Calculated properties

hybrid DFT (HSE06) gives rhombohedral WGd₆O₁₂ in No. 148 a theoretical min. direct gap of 4.45 eV and a bandgap calculated with spin–orbit coupling (SOC) of 4.27 eV.
r2SCAN+rVV10 gives rhombohedral Rb₂SnO₆H₆ in No. 148 an elastic shear modulus of 15 GPa and an E-modulus of 41 GPa.
ensemble Monte Carlo (on r2SCAN's valleys corrected by HSE06) gives tetragonal CdCu₂GeS₄ in No. 121 a (v_peak − vd(2E_peak))/v_peak for electrons of 25 %, a peak electron drift velocity of 1.61 10⁷ cm/s, a field E at which electron vd reaches 90% of v_max of 21 kV/cm, a MC-simulated electron mobility μn along the applied field of 1000 cm2/V·s, an electron peak-velocity field of 30 kV/cm and a mean electron energy ⟨E⟩ (F = 100 kV/cm) of 0.501 eV.
DFT (r2SCAN) predicts that tetragonal ReCr₈ in No. 139 has a net magnetization of 0.00 μ_B/atom.